AlN (R3m); DFT (r2SCAN) (remark: signs depend on the cell's orientation); second-harmonic coefficient (d33): 1.53 pm/V; second-harmonic coefficient (d31): 0.16 pm/V; second-harmonic coefficient (d22): 0.00 pm/V
monoclinic MgGeN$_2$ (Cm, No. 8), Ge self-interstitial; r²SCAN with HSE06 band edges (remark: further charges may be stable); transition level above valence band (+4/+2): 0.90 eV; transition level below conduction band (+4/+2): 1.86 eV; transition level above valence band (+2/0): 1.90 eV; transition level below conduction band (+2/0): 0.86 eV
Yb$_3$Si$_5$ on diamond(001); DFT (r2SCAN); interface energy: 3.95 J/m²
tetragonal VMnAl (I4mm, No. 107); DFT (r2SCAN); Neel temperature: 1820 K; mean field temperature: 2900 K; Curie Weiss temperature: -2490 K; magnon bandwidth: 715 meV; fastest magnon speed: 150 km/s; slowest magnon speed: 73 km/s